Simulation summary

| crystal | system | theory | remark | result |
|---|---|---|---|---|
| Be–Ne pair (neutral atoms, isolated) | lowest state found, referenced to the free atoms | scalar-relativistic Hartree-Fock | not checked against measurements | interatomic potential at 0.25 Å 638.6 eV; interatomic potential at 0.3 Å 439.8 eV; interatomic potential at 0.35 Å 322.5 eV; interatomic potential at 0.4 Å 249.1 eV; interatomic potential at 0.45 Å 193.3 eV; interatomic potential at 0.5 Å 147.0 eV |
| isolated neutral P–P atom pair | lowest state found, referenced to the free atoms | scalar-relativistic PBE0 | not checked against measurements | interatomic potential at 0.4 Å 1107.5 eV; interatomic potential at 0.45 Å 811.4 eV; interatomic potential at 0.5 Å 598.0 eV; interatomic potential at 0.6 Å 343.0 eV; interatomic potential at 0.7 Å 210.9 eV; interatomic potential at 0.8 Å 136.8 eV |